Computed values

Crystal & Symmetry & Theory & Result \\
\hline
Li$_8$Bi$_2$O$_7$ & #8 & r2SCAN meta-GGA & ΔE vs. competing phases 39 meV/atom \\
SrRh$_2$Cu$_3$ & #65 & r2SCAN meta-GGA & magnetization M 0.00 μB/atom \\